DFT results

optB86b-vdW predicts that a bilayer of H-WSTe (Te-W-S from the bottom) on H-WSTe (S-W-Te from the bottom) midway between AbA BaB and AbA CbC stacking (atomic planes listed from the bottom, A/B/C for anions and a/b/c for cations) (remark: not checked against measurements; sensitive to the choice of valence shells) has a total energy minus that of the AbA BaB stacking sequence of 41.92 meV per unit cell and a spacing of the atomic planes bounding the van der Waals gap of 3.748 Å.